First-principles data

With r2SCAN, we obtain for LiV2O4 (lithium vanadium oxide) in Fd-3m, No. 227 a total magnetic moment per atom of 0.43 μB per atom.
Calculations on La3Mg4Sn4 intermetallic in Immm, No. 71 with PBEsol yield a total magnetic moment per atom of 0.00 μB per atom.
Calculations on SrMg3In2 intermetallic in P6/mmm, No. 191 with r2SCAN+rVV10 yield a total magnetic moment per atom of 0.00 μB per atom.
Calculations on Ag3ScCl6 (silver scandium chloride) in R-3, No. 148 with r2SCAN yield a total magnetic moment per atom of 0.00 μB per atom.
With r2SCAN, we obtain for Hf2ZrN2 in P-3c1 a total magnetic moment per atom of 0.00 μB per atom.
With r2SCAN, we obtain for ordered Zr0.125Ti0.875N in Fm-3m, No. 225 a total magnetic moment per atom of 0.00 μB per atom.
With r2SCAN, we obtain for skutterudite LaRu4As12 a total magnetic moment per atom of 0.00 μB per atom.
With r2SCAN, we obtain for Ir3Ge2 (iridium germanide) in Cmcm, No. 63 a total magnetic moment per atom of 0.00 μB per atom.